Calculated properties

When 10H-ZnS (space group P63mc) (-2.4% uniaxial strain along [0001]) is calculated with PBE, the energy relative to the unstrained cell is 4.171 meV/atom and the uniaxial stress, positive in tension is -2.751 GPa.
We ran SevenNet-l3i5 (machine-learned potential) on wurtzite aluminum antimonide (+1% (11-20) biaxial strain, out-of-plane dimension fixed) and found that its energy relative to the unstrained cell is 1.981 meV/atom and its mean in-plane stress, positive in tension is 1.024 GPa.
When orthorhombic Ba1 O6 Sn1 Zr2 (space group Pmm2, no. 25) (-3.6% isotropic strain within the (010) plane) is calculated with MACE-MPA-0 (machine-learned potential), the energy relative to the unstrained cell is 34.75 meV/atom and the mean in-plane stress, positive in tension is -10.65 GPa.
When B2 cobalt aluminide (+1% (110) biaxial strain, out-of-plane dimension fixed) is calculated with EAM (force field), the energy relative to the unstrained cell is 2.587 meV/atom and the mean in-plane stress, positive in tension is 3.710 GPa.
When tetragonal CaCrO4 (calcium chromate) (space group I41/amd, no. 141) (+0.75% isotropic strain within the (001) plane) is calculated with PET-OMat-S (machine-learned potential), the energy relative to the unstrained cell is 0.575 meV/atom and the mean in-plane stress, positive in tension is 0.846 GPa.
We ran PBEsol on orthorhombic Ge2 N2 O1 (space group Cmc21, no. 36) (-2.4% isotropic strain within the (100) plane) and found that its energy relative to the unstrained cell is 9.508 meV/atom and its mean in-plane stress, positive in tension is -4.136 GPa.
We ran PBEsol on monoclinic Ag2 Hg1 O4 Si1 (space group Pc, no. 7) (ε = +1.6% along [010], all other strain components zero) and found that its energy relative to the unstrained cell is 1.240 meV/atom and its uniaxial stress, positive in tension is 2.175 GPa.
We ran PBEsol on orthorhombic Cd1 Mg1 S1 Se1 (space group Pmm2, no. 25) (-0.5% [010] uniaxial strain) and found that its energy relative to the unstrained cell is 0.114 meV/atom and its uniaxial stress, positive in tension is -0.236 GPa.
When rhombohedral K1 Nb1 S3 (space group R3m, no. 160) (+1.5% [0001] uniaxial strain) is calculated with PBE, the energy relative to the unstrained cell is 0.693 meV/atom and the uniaxial stress, positive in tension is 0.761 GPa.
When a 2D sheet of Mo1 S4 W1 (strained -0.5% along both in-plane axes) is calculated with GFN1-xTB (tight binding), the energy relative to the unstrained cell is 0.578 meV/atom and the mean in-plane stress, positive in tension is -0.627 N/m.
When orthorhombic As1 Ga3 Sb2 (space group Imm2, no. 44) (+1.6% isotropic strain within the (001) plane) is calculated with PBEsol, the energy relative to the unstrained cell is 3.423 meV/atom and the mean in-plane stress, positive in tension is 1.334 GPa.
When monoclinic C2 Ge2 Si3 Sn1 (space group Pm, no. 6) (+2.4% shear deformation between [001] and [010]) is calculated with PET-MAD-S 1.6 (machine-learned potential), the energy relative to the unstrained cell is 1.783 meV/atom and the shear stress is 1.494 GPa.
We ran MEAM (force field) on MnFeCo2Ni4 (space group Pmm2) (+1.2% uniaxial strain along [001]) and found that its energy relative to the unstrained cell is 0.813 meV/atom and its uniaxial stress, positive in tension is 1.943 GPa.
When orthorhombic Ag2 In1 (space group Pmm2, no. 25) (+2.4% (100) biaxial strain, out-of-plane dimension fixed) is calculated with PBE (remark: doubtful), the energy relative to the unstrained cell is 9.523 meV/atom.
When rhombohedral Co2 Ni2 Ru1 Si10 (space group R3m, no. 160) (+3.6% (0001) biaxial strain, out-of-plane dimension fixed) is calculated with PET-OMat-S (machine-learned potential), the energy relative to the unstrained cell is 32.17 meV/atom and the mean in-plane stress, positive in tension is 9.930 GPa.
We ran PBEsol on Ca3Pb (space group Pm-3m) (-2% biaxial strain in the (110) plane) and found that its energy relative to the unstrained cell is 6.246 meV/atom and its mean in-plane stress, positive in tension is -1.587 GPa.
We ran vdW-DF-C09 on wurtzite beryllium telluride (-2.25% (0001) biaxial strain, out-of-plane dimension fixed) and found that its energy relative to the unstrained cell is 10.43 meV/atom and its mean in-plane stress, positive in tension is -2.498 GPa.
We ran PBE+D3(BJ) on rhombohedral molybdenum disulfide (+1% [0001] uniaxial strain) and found that its energy relative to the unstrained cell is 0.157 meV/atom and its uniaxial stress, positive in tension is 0.525 GPa.
When a 2D sheet of Sb2Te3 (antimony telluride) (strained +1% along both in-plane axes) is calculated with PET-OMAD-S+D3(BJ) (machine-learned potential), the energy relative to the unstrained cell is 0.961 meV/atom and the mean in-plane stress, positive in tension is 0.502 N/m.
We ran EAM (force field) on orthorhombic Al3 Co2 Cu1 W2 (space group Pmmm, no. 47) (+1.5% (100) biaxial strain, out-of-plane dimension fixed) (remark: doubtful: it relaxed to a cell whose proportions differ from the given one's by over 8%) and found that its energy relative to the unstrained cell is 5.952 meV/atom and its mean in-plane stress, positive in tension is 4.225 GPa.
We ran PBE+D3(BJ) on w-BN (space group P63mc) (+0.75% biaxial strain in the (0001) plane) and found that its energy relative to the unstrained cell is 1.926 meV/atom and its mean in-plane stress, positive in tension is 7.837 GPa.
We ran PET-OMat-S (machine-learned potential) on monoclinic LiInW2O8 (lithium indium tungstate) (space group C2/c, no. 15) (+1.5% shear deformation between [100] and [010]) and found that its energy relative to the unstrained cell is 0.338 meV/atom and its shear stress is 0.583 GPa.
When monoclinic Si (silicon) (space group C2/m, no. 12) (+1.6% isotropic strain within the (001) plane) is calculated with PBEsol, the energy relative to the unstrained cell is 5.091 meV/atom and the mean in-plane stress, positive in tension is 2.415 GPa.
When trigonal Mo1 N2 Nb1 (space group P-3m1, no. 164) (+0.8% isotropic strain within the (0001) plane) is calculated with PET-OMat-S (machine-learned potential), the energy relative to the unstrained cell is 2.291 meV/atom and the mean in-plane stress, positive in tension is 4.239 GPa.